First-principles data

Pt5Al (Cmmm), (010) surface, 5.8 Å film; r2SCAN+SOC; vacuum work function 5.39 eV
La₃Ru₂Cu₄ (C2/m), (010) surface, 6.3 Å film; r²SCAN; vacuum work function 3.40 eV
Y₄InSnC₂ (P6̄m2), (112̄0) surface, 7.1 Å film; HSE06; vacuum work function 2.19 eV
SrAg₂GaS₄, film, in (100) orientation,, about 10 Å thick (on the ordered crystal's own axes), with Te for the outermost S; PBEsol; vacuum work function 5.63 eV